Computed values

crystal, space group, case, functional, average nearest-neighbor outward relaxation at the defect site [angstrom], maximum host-atom displacement [angstrom]
hafnium tantalum niobium carbide HfTaNbC₃, "P3m1, #156", "neutral Ta-on-Hf antisite (Ta_{Hf}), supercell of 24 atoms", DFT-r2SCAN, -0.033, 0.034
zinc-blende AlP, F-43m, "neutral Al vacancy, 32-atom cell", DFT (LDA), -0.113, 0.113
LiPSe₂, "Cc, #9", "neutral Li-on-P antisite (Li_{P}), +2.4% biaxial epitaxial strain on (100) (ordered-phase indexing), 32-atom simulation cell", DFT-PBE, 0.156, 0.795
WMoSeTe₃, "P3m1, #156", "neutral W monovacancy (V_{W}), supercell of 24 atoms", rev-vdW-DF2, -0.098, 0.148
CsLuS2, P63/mmc, "neutral Cs vacancy, 32-atom cell", DFT-PBEsol, 0.033, 0.038
inverse spinel CdIn₂O₄, "Imma, #74", "neutral In monovacancy (V_{In}) (6-fold site), supercell of 28 atoms", DFT-PBEsol, 0.212, 0.242
In₄PN₃, "P-43m, #215", "neutral In monovacancy (V_{In}), supercell of 32 atoms", DFT-PBE, 0.145, 0.663
Zn2SSe, P-4m2, "neutral Zn-on-S antisite, 32-atom cell", DFT-PBE, 0.121, 0.233
lanthanum yttrium aluminum oxide LaYAl₂O₆, "R32, #155", "neutral Y-on-Al antisite (Y_{Al}), supercell of 40 atoms", DFT-PBE, 0.202, 0.316
calcite-type InBO3, R-3c, "neutral O vacancy, 40-atom cell", DFT-PBE, -0.069, 0.444
SnGeSeTe, "R3m, #160", "neutral Sn monovacancy (V_{Sn}), supercell of 28 atoms", DFT-PBE, 0.203, 0.205
Au-Cu-In compound Au₂CuIn, "P4/mmm, #123", "neutral In monovacancy (V_{In}), 32-atom supercell at +1% (001) epitaxial strain", DFT-PBE, -0.102, 0.194
SrMg2Sb2, P-3m1, "neutral Sr-on-Mg antisite, 30-atom cell", DFT-PBE, 0.198, 0.215
GaGe₂SbTe₅, "P3m1, #156", "neutral Sb-on-Ge antisite (Sb_{Ge}) (site 1 of 2), supercell of 36 atoms", rVV10, 0.070, 0.159
VTaC2, I41/amd, "neutral V vacancy, 32-atom cell", DFT-PBEsol, 0.046, 0.101
lead tin titanium oxide Pb₂SnTiO₆, "R3m, #160", "neutral Pb monovacancy (V_{Pb}) (site 2 of 2), supercell of 30 atoms", DFT-PBEsol, 0.161, 0.200
hafnium titanium oxide HfTiO₄, "Pmc2₁, #26", "neutral Ti-on-Hf antisite (Ti_{Hf}), supercell of 24 atoms", DFT-r2SCAN, -0.101, 0.304
NiSbSe, "P2₁3, #198", "neutral Se-on-Ni antisite (Se_{Ni}), supercell of 24 atoms", DFT-PBEsol, 0.237, 0.243
indium aluminum phosphide InAl₃P₄, "I-42m, #121", "neutral In-on-Al antisite (In_{Al}) (site 2 of 2), supercell of 32 atoms", DFT-PBEsol, 0.135, 0.136
silver indium iron oxide AgInFe₄O₈, "I-4m2, #119", "neutral O monovacancy (V_{O}) (next to 1 Ag and 3 Fe), supercell of 28 atoms", DFT-PBEsol, -0.212, 0.680
Ge₄SiC, "P3m1, #156", "neutral Si-on-Ge antisite (Si_{Ge}) (site 3 of 4), supercell of 24 atoms", DFT-PBE, -0.040, 0.048
Al-Cu compound AlCu, "P-1, #2", "neutral Al monovacancy (V_{Al}) (next to 3 Al and 8 Cu), supercell of 30 atoms", DFT-PBE, -0.035, 0.209
cobalt nickel silicide Co₃NiSi₈, "Cmmm, #65", "neutral Ni-on-Co antisite (Ni_{Co}) (site 1 of 2), supercell of 24 atoms", DFT (LDA), 0.025, 0.026
ThOSe, "P4/nmm, #129", "neutral Se monovacancy (V_{Se}), supercell of 24 atoms", DFT-r2SCAN, -0.026, 0.073
W₄Se₇Te, "P3m1, #156", "neutral W monovacancy (V_{W}) (site 3 of 4), supercell of 36 atoms", PBE+D3(BJ), -0.084, 0.162
gold chromium oxide AuCrO₂, "R-3m, #166", "neutral Cr monovacancy (V_{Cr}), supercell of 28 atoms", DFT-PBE, 0.241, 0.262
NbWSe₃Te, "P3m1, #156", "neutral Se monovacancy (V_{Se}) (site 2 of 3), supercell of 24 atoms", PBE+D3(BJ), 0.167, 0.201
HfSiO₄, "Cmmm, #65", "neutral Si monovacancy (V_{Si}), supercell of 24 atoms", DFT-PBEsol, 0.322, 0.650
K₂BrCl, "P4/mmm, #123", "neutral Br monovacancy (V_{Br}), supercell of 32 atoms", DFT-PBEsol, -0.006, 0.037
W2Cr2CN, P4mm, "neutral Cr-on-W antisite (next to 1 C and 4 N), 24-atom cell", DFT-PBE, -0.028, 0.047
Sn₂GeSi₃N₈, "Pm, #6", "neutral Ge-on-Si antisite (Ge_{Si}) (site 2 of 3), supercell of 28 atoms", DFT-PBEsol, 0.083, 0.100
strontium ruthenium niobium oxide Sr₂RuNbO₆, "I4/m, #87", "neutral O monovacancy (V_{O}) (6-fold site), supercell of 30 atoms", DFT-PBEsol, -0.084, 0.199